Calculated properties

ScPtCuIn (F-43m)
functional: DFT (PBEsol)
lowest optical-branch frequency at the BZ center (negative for an imaginary mode): 83.07 cm^-1

tetragonal BaSrCa2P2O (I4mm, No. 107)
functional: MACE-MPA-0 (machine-learned potential)
lowest optical-branch frequency at the BZ center (negative for an imaginary mode): 75.88 cm^-1

cubic MgNbIrNi (F-43m, No. 216)
functional: DFT (PBEsol)
lowest optical-branch frequency at the BZ center (negative for an imaginary mode): 113.8 cm^-1

rhombohedral NbSiC2 (R3m, No. 160)
functional: PET-MAD-S 1.6 (machine-learned potential)
lowest optical-branch frequency at the BZ center (negative for an imaginary mode): 176.0 cm^-1